Compound, Symmetry, System, Method, Mean distance to the closest neighbouring atom [Å], Distance between the top and bottom atomic planes of the slab [Å], Shortest nearest-neighbor distance [Å]
(11-20)-oriented Au3Ag2In4 surface, No. 156, 6.7-Å-thick slab, r2SCAN meta-GGA, 2.753, 5.039, 2.694